Calculated properties

At the DFT-r2SCAN level, the (10-10) surface of Ta4AlGeC2 (space group P-6m2) (ending in Al (out of Ta2Al) over 2 Ta (out of Ta2Ge) and 2 C) shows a WF of 3.97 eV.